At the r²SCAN on HSE06 geometries level, the Ru_Zn defect in wurtzite zinc(II) oxide (P6₃mc, #186) (charge +1, spin 5/2, about C3v symmetry, nucleus: Zn with 4 O at 1.95 to 2.02 Å, 3.29 Å from the atom with the most spin, mean of 3 alike) shows a C_Q(⁶⁷Zn) of 11.1 MHz and a net unpaired spin inside the atomic Voronoi polyhedron of 0.009 electrons.